In6Al2Sb5As3 (C2) | AM05 | energy of mixing from In3AlSb4 and In3AlAs4 in the Pmm2 structure 13.70 meV/atom